Computed values

* Ga-Zn-O in the amorphous phase (Ga:Zn at. ratio 1:2), O atom (of a hydroxyl; neighbours Zn at 1.97 Å (which has 4 O), Zn at 2.07 Å (4 O), Zn at 2.08 Å (4 O); H at 0.973 Å; 0.97 Å from the defect) at interstitial H (charge +1; as a hydroxyl; nearest metals Zn at 2.5 Å, Zn at 2.5 Å, Zn at 2.5 Å, Zn at 2.8 Å and Zn at 2.8 Å), 1 eV broadening, energy scale calibrated to ZnO's measured peak: LAK with a full core hole on r2SCAN geometries (remark: such values missed their lab check; a learned potential made the glass) O K-edge absorption threshold (taken at a cross-section of 0.25 Mb) 534.18 eV, O K-edge XAS intensity-weighted average energy (IWAE, 528–548 eV) 539.22 eV, oxygen K-edge absorption peak energy (1st of 4 peaks) 536.0 eV, photon energy of O K-edge absorption peak 2 of 4 538.5 eV, O K-edge XANES peak position (peak 3 of 4) 541.3 eV, oxygen K-edge absorption peak energy (4th of 4 peaks) 544.5 eV
* a-InGaZnO4 at a low density of 5.24 g/cm³, O atom (of a hydroxyl; neighbours Ga at 1.86 Å (which has 4 O), Ga at 1.93 Å (4 O); H at 0.997 Å; 1.0 Å from the defect) at interstitial H (charge +1; as a hydroxyl; nearest metals Ga at 2.4 Å, Ga at 2.5 Å, Zn at 2.9 Å, Zn at 3.1 Å and Ga at 3.2 Å), 1 eV broadening, energy scale calibrated to ZnO's measured peak: r2SCAN with a full core hole (remark: such values missed their lab check; a learned potential made the glass) O K-edge absorption threshold (taken at a cross-section of 0.25 Mb) 534.30 eV, O K-edge XAS intensity-weighted average energy (IWAE, 528–548 eV) 539.78 eV, oxygen K-edge absorption peak energy (1st of 2 peaks) 538.7 eV, photon energy of O K-edge absorption peak 2 of 2 544.7 eV
* amorphous In-Ga oxide (In:Ga = 1:5), O atom (neighbours Ga at 1.87 Å (which has 4 O), Ga at 1.88 Å (5 O), Ga at 1.91 Å (5 O)), defect-free, quenched sample 7, 1 eV broadening, energy scale calibrated to ZnO's measured peak: LAK with a full core hole on r2SCAN geometries (remark: such values missed their lab check; a learned potential made the glass) O K-edge absorption threshold (taken at a cross-section of 0.25 Mb) 532.75 eV, O K-edge XAS intensity-weighted average energy (IWAE, 528–548 eV) 538.94 eV, oxygen K-edge absorption peak energy (1st of 3 peaks) 534.6 eV, photon energy of O K-edge absorption peak 2 of 3 541.5 eV, O K-edge XANES peak position (peak 3 of 3) 544.5 eV
* non-crystalline In–Ga–Zn oxide with [In]:[Ga]:[Zn] = 3:2:1, O atom (neighbours In at 2.03 Å (which has 7 O), In at 2.07 Å (6 O), In at 2.07 Å (6 O)), defect-free, quenched sample 4, 1 eV broadening, energy scale calibrated to ZnO's measured peak: LAK with a full core hole on r2SCAN geometries (remark: such values missed their lab check; a learned potential made the glass) O K-edge absorption threshold (taken at a cross-section of 0.25 Mb) 531.32 eV, O K-edge XAS intensity-weighted average energy (IWAE, 528–548 eV) 538.44 eV, oxygen K-edge absorption peak energy (1st of 3 peaks) 532.9 eV, photon energy of O K-edge absorption peak 2 of 3 539.2 eV, O K-edge XANES peak position (peak 3 of 3) 544.5 eV
* In-Zn-O in the amorphous phase (In:Zn at. ratio 1:3), O atom (neighbours Zn at 1.92 Å (which has 4 O), Zn at 1.94 Å (4 O), Zn at 1.96 Å (4 O), Zn at 2.25 Å (5 O)), defect-free, quenched sample 5, rearranged to a lower form, 1 eV broadening, energy scale calibrated to ZnO's measured peak: r2SCAN with a full core hole (remark: such values missed their lab check; a learned potential made the glass) O K-edge absorption threshold (taken at a cross-section of 0.25 Mb) 531.90 eV, O K-edge XAS intensity-weighted average energy (IWAE, 528–548 eV) 538.73 eV, oxygen K-edge absorption peak energy (1st of 2 peaks) 534.6 eV, photon energy of O K-edge absorption peak 2 of 2 541.9 eV
* non-crystalline In–Ga–Zn oxide with [In]:[Ga]:[Zn] = 1:3:6, O atom (neighbours Ga at 1.82 Å (which has 4 O), Zn at 1.98 Å (4 O), In at 2.06 Å (4 O)), defect-free, quenched sample 7, 1 eV broadening, energy scale calibrated to ZnO's measured peak: r2SCAN with a full core hole (remark: such values missed their lab check; a learned potential made the glass) O K-edge absorption threshold (taken at a cross-section of 0.25 Mb) 532.02 eV, O K-edge XAS intensity-weighted average energy (IWAE, 528–548 eV) 538.44 eV, oxygen K-edge absorption peak energy (1st of 2 peaks) 534.1 eV, photon energy of O K-edge absorption peak 2 of 2 535.9 eV
* amorphous In-Ga oxide (In:Ga = 1:2), O atom (neighbours Ga at 2.02 Å (which has 4 O), In at 2.10 Å (5 O), Ga at 2.20 Å (5 O), In at 2.23 Å (5 O); 2.4 Å from the defect) at an O vacancy (charge 0; the missing O was bonded to 3 In and 1 Ga; nearest metals Ga at 1.8 Å, In at 2.0 Å, In at 2.0 Å, In at 2.8 Å and In at 3.6 Å), 1 eV broadening, energy scale calibrated to ZnO's measured peak: LAK with a full core hole on r2SCAN geometries (remark: such values missed their lab check; a learned potential made the glass) O K-edge absorption threshold (taken at a cross-section of 0.25 Mb) 531.48 eV, O K-edge XAS intensity-weighted average energy (IWAE, 528–548 eV) 538.23 eV, oxygen K-edge absorption peak energy (1st of 4 peaks) 533.1 eV, photon energy of O K-edge absorption peak 2 of 4 537.4 eV, O K-edge XANES peak position (peak 3 of 4) 540.8 eV, oxygen K-edge absorption peak energy (4th of 4 peaks) 544.3 eV
* In-Zn-O in the amorphous phase (In:Zn at. ratio 1:1), O atom (of those within 4 Å) whose 1s level changes most at an O vacancy (charge +2): r2SCAN with half a core hole (remark: such values missed their lab check; a learned potential made the glass; some sites aren't minima in HSE06; some sites include a lasting rearrangement of the glass) O K-edge XANES onset at 0.25 Mb (mean of the 8 sites with 3 In and 1 Zn nearest neighbours, broadened by 1 eV, energy scale aligned to the measured ZnO peak) 531.21 eV, O K-edge XANES onset at 0.25 Mb (mean of the 6 sites with 1 In and 3 Zn nearest neighbours, broadened by 1 eV, energy scale aligned to the measured ZnO peak) 531.44 eV, site-averaged O K-edge XANES centroid (32 sites, range 528–548 eV, broadening 1 eV, aligned to the experimental ZnO peak) 538.38 eV, lowest of 32 site-resolved oxygen K-edge absorption centroids (taken from 528 to 548 eV, spectra broadened by 1 eV and calibrated to the experimental ZnO peak) 537.62 eV, centroid energy Ec of the O K-edge X-ray absorption spectrum (integration window 528–548 eV, 1 eV broadening, measured ZnO peak as energy calibrant, largest value for 32 sites) 539.03 eV, O K-edge NEXAFS centroid variability between sites (1 SD, n = 32) 0.33 eV
* non-crystalline In–Ga–Zn oxide with [In]:[Ga]:[Zn] = 1:4:1, O atom (of a hydroxyl; neighbours Ga at 1.87 Å (which has 5 O), Ga at 1.98 Å (5 O); H at 0.964 Å; 0.96 Å from the defect) at interstitial H (charge +1; as a hydroxyl; nearest metals Ga at 2.5 Å, Ga at 2.5 Å, Ga at 2.8 Å, Ga at 2.8 Å and In at 3.0 Å), 1 eV broadening, energy scale calibrated to ZnO's measured peak: r2SCAN with a full core hole (remark: such values missed their lab check; a learned potential made the glass) O K-edge absorption threshold (taken at a cross-section of 0.25 Mb) 533.87 eV, O K-edge XAS intensity-weighted average energy (IWAE, 528–548 eV) 539.42 eV, oxygen K-edge absorption peak energy (1st of 2 peaks) 536.5 eV, photon energy of O K-edge absorption peak 2 of 2 541.9 eV
* amorphous In-Ga-Zn oxide (In:Ga:Zn = 2:1:3), O atom (neighbours Zn at 1.90 Å (which has 4 O), Ga at 1.92 Å (4 O), Zn at 1.96 Å (4 O), In at 2.27 Å (6 O); 2.8 Å from the defect) at an O vacancy (charge +2; the missing O was bonded to 2 In and 1 Zn; nearest metals Zn at 2.4 Å, Zn at 2.6 Å, In at 2.7 Å, In at 3.0 Å and In at 3.1 Å), 1 eV broadening, energy scale calibrated to ZnO's measured peak: r2SCAN with a full core hole (remark: such values missed their lab check; a learned potential made the glass) O K-edge absorption threshold (taken at a cross-section of 0.25 Mb) 532.21 eV, O K-edge XAS intensity-weighted average energy (IWAE, 528–548 eV) 538.70 eV, oxygen K-edge absorption peak energy (1st of 3 peaks) 535.0 eV, photon energy of O K-edge absorption peak 2 of 3 537.3 eV, O K-edge XANES peak position (peak 3 of 3) 545.6 eV
* In-Zn-O in the amorphous phase (In:Zn at. ratio 1:5), O atom (neighbours Zn at 1.96 Å (which has 4 O), Zn at 2.01 Å (4 O), Zn at 2.06 Å (4 O), Zn at 2.08 Å (5 O)), defect-free, quenched sample 3, 1 eV broadening, energy scale calibrated to ZnO's measured peak: r2SCAN with half a core hole (remark: such values missed their lab check; a learned potential made the glass) O K-edge absorption threshold (taken at a cross-section of 0.25 Mb) 531.59 eV, O K-edge XAS intensity-weighted average energy (IWAE, 528–548 eV) 538.53 eV, oxygen K-edge absorption peak energy (1st of 3 peaks) 533.9 eV, photon energy of O K-edge absorption peak 2 of 3 536.1 eV, O K-edge XANES peak position (peak 3 of 3) 541.6 eV
* non-crystalline In–Ga–Zn oxide with [In]:[Ga]:[Zn] = 2:1:1, O atom (neighbours In at 2.00 Å (which has 5 O), In at 2.05 Å (5 O), In at 2.11 Å (6 O)), defect-free, quenched sample 5, 1 eV broadening, energy scale calibrated to ZnO's measured peak: LAK with a full core hole on r2SCAN geometries (remark: such values missed their lab check; a learned potential made the glass) O K-edge absorption threshold (taken at a cross-section of 0.25 Mb) 531.45 eV, O K-edge XAS intensity-weighted average energy (IWAE, 528–548 eV) 538.41 eV, oxygen K-edge absorption peak energy (1st of 2 peaks) 534.0 eV, photon energy of O K-edge absorption peak 2 of 2 538.6 eV
* Ga-Zn-O in the amorphous phase (Ga:Zn at. ratio 1:1), O atom (neighbours Ga at 1.93 Å (which has 5 O), Zn at 2.00 Å (5 O), Zn at 2.01 Å (4 O), Zn at 2.06 Å (4 O)), defect-free, quenched sample 2, 1 eV broadening, energy scale calibrated to ZnO's measured peak: r2SCAN with half a core hole (remark: such values missed their lab check; a learned potential made the glass) O K-edge absorption threshold (taken at a cross-section of 0.25 Mb) 532.30 eV, O K-edge XAS intensity-weighted average energy (IWAE, 528–548 eV) 539.21 eV, oxygen K-edge absorption peak energy (1st of 2 peaks) 537.2 eV, photon energy of O K-edge absorption peak 2 of 2 543.4 eV
* non-crystalline In–Ga–Zn oxide with [In]:[Ga]:[Zn] = 3:1:1, O atom (neighbours In at 2.03 Å (which has 5 O), In at 2.04 Å (5 O), In at 2.16 Å (6 O); 3.88 Å from the defect) at an O vacancy (charge 0; the missing O was bonded to 1 In and 2 Ga; nearest metals In at 1.4 Å, Ga at 1.8 Å, Ga at 2.3 Å, In at 3.5 Å and In at 3.5 Å), 1 eV broadening, energy scale calibrated to ZnO's measured peak: r2SCAN with half a core hole (remark: such values missed their lab check; a learned potential made the glass; it may ionize in a larger cell) O K-edge absorption threshold (taken at a cross-section of 0.25 Mb) 530.94 eV, O K-edge XAS intensity-weighted average energy (IWAE, 528–548 eV) 538.62 eV, oxygen K-edge absorption peak energy (1st of 3 peaks) 532.8 eV, photon energy of O K-edge absorption peak 2 of 3 535.4 eV, O K-edge XANES peak position (peak 3 of 3) 539.6 eV
* amorphous In2O3, O atom (neighbours In at 2.01 Å (which has 5 O), In at 2.08 Å (5 O), In at 2.09 Å (5 O); 2.44 Å from the defect) at an O vacancy (charge +2; the missing O was bonded to 3 In; nearest metals In at 2.1 Å, In at 2.2 Å, In at 2.4 Å, In at 2.8 Å and In at 3.3 Å), 1 eV broadening, energy scale calibrated to ZnO's measured peak: LAK with a full core hole on r2SCAN geometries (remark: such values missed their lab check; a learned potential made the glass) O K-edge absorption threshold (taken at a cross-section of 0.25 Mb) 531.04 eV, O K-edge XAS intensity-weighted average energy (IWAE, 528–548 eV) 538.14 eV, oxygen K-edge absorption peak energy (1st of 3 peaks) 532.3 eV, photon energy of O K-edge absorption peak 2 of 3 535.6 eV, O K-edge XANES peak position (peak 3 of 3) 538.5 eV
* non-crystalline In–Ga–Zn oxide with [In]:[Ga]:[Zn] = 2:3:1, O atom (neighbours Ga at 1.84 Å (which has 4 O), Ga at 1.89 Å (5 O), Zn at 1.94 Å (4 O)), defect-free, quenched sample 3, 1 eV broadening, energy scale calibrated to ZnO's measured peak: r2SCAN with a full core hole (remark: such values missed their lab check; a learned potential made the glass) O K-edge absorption threshold (taken at a cross-section of 0.25 Mb) 532.65 eV, O K-edge XAS intensity-weighted average energy (IWAE, 528–548 eV) 538.82 eV, oxygen K-edge absorption peak energy (1st of 3 peaks) 535.4 eV, photon energy of O K-edge absorption peak 2 of 3 540.7 eV, O K-edge XANES peak position (peak 3 of 3) 546.5 eV
* non-crystalline In–Ga–Zn oxide with [In]:[Ga]:[Zn] = 1:3:2, O atom (neighbours Ga at 1.83 Å (which has 4 O), Zn at 1.95 Å (4 O), Zn at 1.95 Å (4 O)), defect-free, quenched sample 5, 1 eV broadening, energy scale calibrated to ZnO's measured peak: r2SCAN with half a core hole (remark: such values missed their lab check; a learned potential made the glass) O K-edge absorption threshold (taken at a cross-section of 0.25 Mb) 532.05 eV, O K-edge XAS intensity-weighted average energy (IWAE, 528–548 eV) 539.04 eV, oxygen K-edge absorption peak energy (1st of 3 peaks) 534.9 eV, photon energy of O K-edge absorption peak 2 of 3 537.5 eV, O K-edge XANES peak position (peak 3 of 3) 544.4 eV
* In-Zn-O in the amorphous phase (In:Zn at. ratio 2:1), mean spectrum of 8 random O atoms, defect-free, quenched sample 4, 1 eV broadening, energy scale calibrated to ZnO's measured peak: r2SCAN with a full core hole (remark: such values missed their lab check; a learned potential made the glass) O K-edge absorption threshold (taken at a cross-section of 0.25 Mb) 531.54 eV, O K-edge XAS intensity-weighted average energy (IWAE, 528–548 eV) 538.28 eV, oxygen K-edge absorption peak energy (1st of 2 peaks) 533.4 eV, photon energy of O K-edge absorption peak 2 of 2 537.9 eV